Computed values

formula; space group; functional; abs(CQ) for S [MHz]; maximum sulfur nuclear quadrupole resonance (NQR) frequency [MHz]
As1 S3 Te4 Y8; R-3m; r2SCAN+rVV10; 0.974; 0.497